First-principles data

Formula	Case	Theory	Remark	Energy relative to the bulk rutile (P42/mnm) phase and free NH3 and H2O at 0 K [meV per cation]
free-standing (100)-cut membrane of rutile-structured TiO₂ (P42/mnm) comprising 6 cationic layers	(2×2) surface cell, 3 × (O → NH) substitution per face per 54 Å²	r²SCAN+rVV10	not checked against measurements; these methods wrongly put other TiO2 phases below rutile	598.4